r2SCAN on r2SCAN+rVV10 geometries run on bare Co(0001), Cl atom (in Cl2Ti; bonded to Ti, and to Co of the surface; one of 2 alike) of the adsorbed product of the step TiCl3* → TiCl2* + Cl* (earlier: TiCl4 dissociates at its bond to Cl), coverage 1.19 per nm² (remark: the product may have lower forms) finished: Bader charge of Cl (ground state) = -0.63 e, Bader charge of Cl (with the core hole, counting its charge) = -0.03 e, adsorbate's gain of Bader electrons with the core hole (which overstates the charge transfer) = 0.67, range of the initial-state Cl 2p3/2 shifts over the like atoms (highest less lowest) = 0.06 eV
r2SCAN on r2SCAN+rVV10 geometries run on α-cristobalite SiO2 (101) with silanol number α_OH = 4.9 nm⁻² (single silanols), Cl atom (in C3H9ClSbSeSi; bonded to Sb) of the adsorbed product of the step O-SbCl2* + Se(SiMe3)2 → O-SbCl(Se(SiMe3))* + SiMe3Cl (earlier: SbCl3 binds at O-H and loses Cl as HCl), adsorbed at an areal density of 0.61/nm² (remark: the product may have lower forms; less sure, as electrons probably drifted into a level that the hole pulls down) finished: Bader charge of Cl (with the core hole, counting its charge) = 0.06 e, adsorbate's gain of Bader electrons with the core hole (which overstates the charge transfer) = 0.14
r²SCAN run on RuTi (space group No. 221), one Cl atom captured by the Ti monovacancy, Cl coordinated by 8 Ru and 5 Ti finished: Bader charge of Cl = -0.60 e, Bader volume of Cl = 14.6 Å³
r²SCAN run on V2AlC (space group P63/mmc), interstitial Cl, most stable site, Cl next to 3 Al and 2 V finished: Bader charge of Cl = -1.37 e, Bader volume of Cl = 17.6 Å³
r2SCAN on r2SCAN+rVV10 geometries run on bare Cu2O(111), Cl atom (in Cl4Si2; bonded to Si; one of 3 alike) of reacted Si2Cl6 (split into Cl4Si2 (on Cu and O) and 2 × Cl (on Cu)), coverage 0.81 per nm² (remark: another termination may be more stable; the surface is metastable, as it has a lower form; other products may be lower) finished: Bader charge of Cl (ground state) = -0.73 e, Bader charge of Cl (with the core hole, counting its charge) = 0.01 e, adsorbate's gain of Bader electrons with the core hole (which overstates the charge transfer) = 0.25, range of the initial-state Cl 2p3/2 shifts over the like atoms (highest less lowest) = 0.29 eV